DFT results

formula  case  functional  remark  spin-up resistance-area product [fΩ m²]  spin-down specific resistance [fΩ m²]
Co solute at the (11-23)[1-100] STGB in hcp Ru  substitutional at Ru site, 1.21 solute atoms/nm²  r²SCAN + Landauer transport  this method missed its lab check on pure metals' clean boundaries; what a magnetic solute adds depends strongly on the functional; the functionals differ on the solute's moment; may not be converged  1.30  1.33
(101) symmetric tilt grain boundary about the [010] axis in θ-CuAl$_2$, with Mn replacing Al  4.34 solutes per nm² of boundary  r²SCAN + Landauer transport  this method missed its lab check on pure metals' clean boundaries; a lower structure of the clean boundary exists; what a magnetic solute adds depends strongly on the functional; may not be converged  1.66  2.14
Mn substituting for Ni at the Σ3 (112)[1-10] symmetric tilt grain boundary in CsCl-type NiAl  1.24 solute atoms per nm²  PBEsol + Landauer transport  the same calculation in r2SCAN missed its lab check on pure metals' clean boundaries; what a magnetic solute adds depends strongly on the functional; may not be converged  0.599  1.21
Ni at the Σ11 (113)[1-10] STGB in fcc Rh  substitutional at Rh site, 1.19 solute atoms/nm²  PBEsol + Landauer transport  the same calculation in r2SCAN missed its lab check on pure metals' clean boundaries; what a magnetic solute adds depends strongly on the functional; the functionals differ on the solute's moment; may not be converged; its magnetic state is unsure  0.434  0.434
(032) twin boundary in TiSi$_2$ with the C54 structure  a < b < c setting  PBEsol + Landauer transport  the same calculation in r2SCAN missed its lab check on pure metals' clean boundaries; its magnetic state is unsure  3.55  3.55
Mn impurity at the fcc Cu Σ9 (221)[1-10] symmetric tilt GB  substitutional at Cu site, 5.21 solute atoms/nm²  LDA + Landauer transport  the same calculation in r2SCAN missed its lab check on pure metals' clean boundaries; what a magnetic solute adds depends strongly on the functional; may not be converged  0.563  1.08
Σ9 (552)/(-1-12)[1-10] asymmetric tilt grain boundary in CsCl-type RuAl  -  LDA + Landauer transport  the same calculation in r2SCAN missed its lab check on pure metals' clean boundaries; its magnetic state is unsure  2.52  2.52
Mn on the Si site at the (110) twin boundary in MnP-type NiSi  2.94 solutes per nm² of boundary  PBEsol + Landauer transport  the same calculation in r2SCAN missed its lab check on pure metals' clean boundaries; what a magnetic solute adds depends strongly on the functional; may not be converged  3.22  3.27
Co substituting for Si at the Σ3 (112)[1-10] symmetric tilt grain boundary in fluorite CoSi2  2.89 solutes per nm² of boundary  LDA + Landauer transport  the same calculation in r2SCAN missed its lab check on pure metals' clean boundaries; what a magnetic solute adds depends strongly on the functional; the functionals differ on the solute's moment; may not be converged; its magnetic state is unsure  4.07  4.07
the Σ3 (112)[1-10] symmetric tilt grain boundary (coherent twin) in bcc V  -  PBEsol + Landauer transport  the same calculation in r2SCAN missed its lab check; its magnetic state is unsure  0.567  0.567
Mn at the Σ9 (221)[1-10] symmetric tilt grain boundary in fcc Ir  substituting for Ir, 4.51 solute atoms per nm²  PBEsol + Landauer transport  the same calculation in r2SCAN missed its lab check on pure metals' clean boundaries; what a magnetic solute adds depends strongly on the functional; may not be converged  1.27  1.76
titanium on the Al sublattice at the Σ5 (210)[001] symmetric tilt grain boundary in L1₂-ordered Al$_3$Sc  2.68 solutes per nm² of boundary  r²SCAN + Landauer transport  this method missed its lab check on pure metals' clean boundaries; what a magnetic solute adds depends strongly on the functional; the functionals differ on the solute's moment; may not be converged  4.83  4.42
Mn solute at the Σ19(116)[1-10] symmetric tilt GB in bcc Mo  substitutional at Mo site, 3.27 solute atoms/nm²  PBEsol + Landauer transport  the same calculation in r2SCAN missed its lab check on pure metals' clean boundaries; what a magnetic solute adds depends strongly on the functional; the functionals differ on the solute's moment; may not be converged; the boundary changed form in its last relaxation; its magnetic state is unsure  1.32  1.32
the B20 CoSi(001) / 7.8 N atoms per nm² / B20 CoSi(001) junction  listed from the bottom up, close-packed rows parallel  LDA + Landauer transport  the same calculation in r2SCAN missed its lab check on sharp joins of pure metals; an idealized interface; sensitive to the cell, as the crystal has few channels; may not be converged; its magnetic state is unsure; a lower structure may exist  76.1  76.2
the B20 CoSi(001) / 4 atomic planes of hcp Ru(0001) / B20 CoSi(001) junction  listed from the bottom up, matched at 5:15:5 surface cells, strained by up to 1.7%, each crystal's close-packed rows turned from the last one's by 3° then 3°  PBEsol + Landauer transport  the same calculation in r2SCAN missed its lab check on sharp joins of pure metals; an idealized interface; sensitive to the cell, as the crystal has few channels; its magnetic state is unsure  60.5  60.4
(31-43) twin interface in hcp Ti  -  LDA + Landauer transport  the same calculation in r2SCAN missed its lab check; may depend on the cell's size; its magnetic state is unsure  5.45  5.45